[evGW0@r²SCAN] 2H-silicon carbide, +1.2% [1-100] uniaxial strain: calculated minimum direct energy gap = 5.154 eV; vs experiment: unstrained SiC (3C, F-43m): smallest direct gap 5.8 eV (X5v-X1c critical point transition, assigned with band calculation, reflectivity)
[r²SCANh] orthorhombic ordered In0.25Ga0.5Al0.25As in Pmm2, #25, under biaxial strain of +0.8% in the (001) plane: calculated minimum direct energy gap = 1.320 eV
[GW (G₀W₀@HSE06)] PbCdBr2I2 in C2/m, +2.25% shear strain between [010] and [001]: calculated minimum direct energy gap = 4.277 eV
[HSE03] hexagonal BaCaCO3F2 in P6_3/mmc, #194: calculated minimum direct energy gap = 6.619 eV
[vdW-DF3-opt1] monoclinic sodium hydrosulfide in P2_1/m, #11: calculated minimum direct energy gap = 3.209 eV
[DFT-HSE06] Al5P4Sb in I-4, -4.5% biaxial strain in the (001) plane: calculated minimum direct energy gap = 1.854 eV
[optB88-vdW+U] LuBr2Cl in P1, on the lattice of InBr2Cl: calculated minimum direct energy gap = 4.093 eV
[DFT-r2SCAN] tetragonal NaLi2BN2 in I4/mmm, #139: calculated minimum direct energy gap = 3.310 eV
[GW (G₀W₀@HSE06)] orthorhombic KBa2BiO5 in Immm, #71: calculated minimum direct energy gap = 3.729 eV
[MN12-SX] GeO2 in I-4m2: calculated minimum direct energy gap = 5.633 eV; vs experiment: GeO2 (rutile, P42/mnm): band gap 4.68 eV
[DFT-HSE06] triclinic CaZrPbO5 in P-1, #2, +2.4% [100] uniaxial strain: calculated minimum direct energy gap = 3.058 eV
[GW (G₀W₀@PBEsol)] cubic ordered VCoSi0.25Ge0.75 in P-43m, #215: calculated minimum direct energy gap = 1.318 eV
[HSE06+D3(BJ)] In2Sb2S3Se3 in R3m: calculated minimum direct energy gap = 1.349 eV
[DFT-r2SCAN] tetragonal Pb3GeO4 in I4mm, #107: calculated minimum direct energy gap = 2.372 eV
[DFT-HSE06] tetragonal Ag2CdGeS4 in I-4, #82, using the Ag2ZnGeS4 cell parameters: calculated minimum direct energy gap = 2.103 eV; vs experiment: unstrained Ag2CdGeS4 (orthorhombic, Pna2_1, Pna21): band gap 2.32 eV
[HSE06+D3(BJ)] gamma-indium monoselenide in R3m, #160, under biaxial strain of +1.2% in the (0001) plane: calculated minimum direct energy gap = 0.906 eV; vs experiment: unstrained InSe (rhombohedral, R3m): smallest direct gap 1.35 eV